r²SCAN+D3(BJ)-ATM gives an In₂CO(112̄0) slab (R3m) (3.7 Å film) (remark: doubtful: it includes the strain energy of another functional's geometry) a specific surface energy of 0.96 J m-2.
r2SCAN predicts that a neutral Ge-on-Si antisite (site 7 of 7) in Sn2Ge3Si7 (P3m1) (36-atom cell) has an average displacement of first-nearest-neighbor atoms away from the defect site of 0.044 Å and a displacement d_max of the most displaced host atom of 0.051 Å.
PBEsol predicts that P_O (site 3 of 4) in BaSrTi₂O₆ (Cm) (8.33% P) has a lattice constant a of 8.174 Å, a b-axis length of 8.607 Å, a c-axis length of 3.876 Å, a mean distance between the dopant and its 2 nearest neighbours of 2.362 Å and a lattice volume change on a per-atom basis of 10.64 %.
PBEsol predicts that neutral Si_Ag (next to 2 Ag, 3 Ge, 1 Si and 6 Ti) in Ag₂Ti₂SiGe (Pmn2₁) (24-atom cell) has a DOS near EF (about ±0.4 eV) of 0.633 states/eV per atom.